First-principles data

GaAlSb2 (space group P-4m2), C on Al's site, an ordered alloy
functional: HSE06
remark: spin-orbit coupling matters here, and is left out; a charge may not be stable; this method missed its lab check
(−/0) defect level above the top of the valence band: 1.02 eV
(−/0) defect level below the bottom of the conduction band: 0.08 eV

amorphous Al$_{2}$O$_{3}$ film on bixbyite-phase In$_{2}$O$_{3}$(001), Al atom (bonded to 4 O at 1.71 to 1.81 Å; 2.5 Å from the defect's centre; 0.7 Å into the amorphous Al2O3 from the interface) at an O vacancy (charge +2; 1.9 Å into the amorphous Al2O3 from the interface) in a stack
functional: HSE06
remark: one small model of the interface; includes a wider rearrangement of the stack
IAO atomic charge of aluminum in the electronic ground state: 1.30 e

I adatom on Cl-precovered, Si-terminated NiSi$_{2}$(111) (7.8 Cl/nm²), supercell area of 1.15 nm²
functional: RPBE//rev-vdW-DF2
remark: the same calculation in rev-vdW-DF2 missed its lab check on clean surfaces; the surface itself rearranges; the layer rearranges into a higher form than its reference, and a lower one may exist
adsorption energy ΔE$_{ads}$ (exothermic negative): 0.05 eV
ΔE$_{ads}$ relative to the clean surface (positive = weaker adsorption): 2.12 eV

amorphous gallium zinc oxide with an atomic Ga:Zn ratio of 2:1, Zn atom (bonded to 4 O; 3.41 Å from the defect) at interstitial H (charge +1; as a hydroxyl; nearest metals Zn at 2.4 Å, Zn at 2.5 Å, Ga at 2.6 Å, Zn at 2.7 Å and Ga at 3.0 Å)
functional: HSE06 on r²SCAN geometries
remark: such values missed their lab check; a learned potential made the glass; includes a lasting rearrangement of the glass
⁶⁷Zn quadrupole coupling constant (C_Q): -28.4 MHz

amorphous SiO$_{2}$ with a surface OH density of 4.1 nm⁻², reaction O-H* + O-Ga(NMe2)2* → (O)2Ga(NMe2)* + HNMe2 (later ligand exchange; following O-H* + Ga(NMe2)3 → O-Ga(NMe2)2* + HNMe2; the grafted Ga is bonded to one O and one OH of the surface), cell area 1.45 nm²
functional: rev-vdW-DF2//r²SCAN+rVV10
remark: r2SCAN+rVV10 missed its lab check on barriers; one patch of a glass that a learned potential made; the path ends above the lowest product, and the step's own rise may be far lower; the starting surface has a lower form
overall E$_{a}$ (max. rise from any state to a later state, incl. desorption): 2.24 eV

aluminium (Al) (space group #225), bromine interstitial migration
functional: r²SCAN + harmonic transition-state theory
remark: not checked against measurements; the small cell strains the interstitial, raising its energy; the small cell strains the saddle, raising its energy; the barrier differs much at the rougher settings that chose the path; most of the impurity would be trapped at vacancies, so a measured diffusivity would be lower
log10 of the diffusion coefficient in m²/s at 100 °C: -11.2
log10 of the diffusion coefficient in m²/s at 400 °C: -9.0
log10 of the diffusion coefficient in m²/s at 800 °C: -7.9
apparent activation energy of the diffusion coefficient at 400 °C: 0.36 eV
log₁₀[D₀/(m² s⁻¹)] at 400 °C: -6.2

β-trisilicon tetranitride (space group #176), Ti$_{Si}$–Si$_{N}$ pair, charge 0, spin 1/2, on the N site with 3 Si at a mean 1.73 Å, about Cs symmetry, nucleus: Si with 4 N at 1.71 to 1.75 Å, 3.62 Å from the atom with the most spin, mean of 2 alike
functional: r²SCAN on HSE06 geometries
remark: the isotropic part lacks core polarization
²⁹Si a$_{iso}$: -5.36 MHz
A$_{dip}$(²⁹Si) (A∥ = A$_{iso}$ + 2A_dip): -0.49 MHz

(2×1)-reconstructed Si(100) surface with each dimer atom capped by one F, F atom (bonded to Si of the surface; one of 3 alike) of reacted ClF3 (split into Cl (on Si) and 3 × F (on Si)), θ = 0.85 nm⁻²
functional: r²SCAN on r²SCAN+rVV10 geometries
remark: other products may be lower
ground-state Bader charge of F: -0.85 e
final-state partial charge on F from Bader analysis, including the charge of the core hole: -0.05 e
adsorbate Bader electron gain in the core-hole state (overstates charge transfer): 0.13
max–min spread in initial-state F 1s chemical shifts among like atoms: 0.38 eV

an As vacancy near the interface of HfO2 on GaAs(110), 3.1 Å into the GaAs from interface 1, the upper (110) face of GaAs against HfO2, at a site bonded to 4 Ga
functional: HISS
remark: one site in one model; the defect moves or rebonds away from this site; the same calculation in HSE06 missed its lab check
ε(+1/-1) − E$_{VBM}$, GaAs: 0.86 eV

F-covered monoclinic ZrO$_{2}$($\bar{1}$11), 18.0 F atoms/nm², reaction Zr* + 4 F* + 3 SiCl4(g) → Zr vacancy + ZrFCl3(g) + 3 SiFCl3(g) at a top Zr atom (originally bonded to 6 F; already out on the surface, 6.4 Å from its lattice site), rebuilt surface, 1.33 nm² simulation cell
functional: RPBE//r²SCAN+rVV10
remark: r2SCAN+rVV10 missed its lab check on which materials etch; the surface has many rebuilt forms, and lower ones may exist; the surface is metastable, as it has a lower form
overall reaction energy, normalised to the number of atoms removed: 0.24 eV

Si-Si bond cleavage in Si(SiH$_{3}$)$_{2}$(OH)-SiH$_{3}$ (a cluster model of silicon) by NH$_{3}$ in aqueous solution, plus 3 explicit H2O, etchant conc. 1 M, proceeding associatively
functional: ωB97M-V/SMD//B3LYP-D4
remark: this method missed its lab check; the change with temperature is unreliable; rough, as its top isn't a saddle
free energy of activation ΔG$_{act}$ (80 °C, max. rise from reactants or any prior minimum): 128.4 kJ/mol
per-bond log10 TST rate (rate in s⁻¹) for 1 M etchant at T = 80 °C: -6.1

V_O–S complex near the a-HfO$_{2}$/a-In$_{3}$GaZn$_{2}$O$_{8}$ interface, 0.1 angstroms inside the HfO$_{2}$ (amorphous) from interface 1
functional: HSE06
remark: one site in one model; a lower state of another sort isn't counted; a lower structure may be missing; includes a wider rearrangement of the stack; not checked against measurements
reaction energy of passivation against elemental orthorhombic S$_{8}$ (negative if exothermic), E$_{F}$ at gap center of a-In$_{3}$GaZn$_{2}$O$_{8}$: 0.15 eV
passivation reaction energy (negative if exothermic) from H$_{2}$S, releasing H$_{2}$, Fermi level at mid-gap of amorphous In$_{3}$GaZn$_{2}$O$_{8}$: 0.57 eV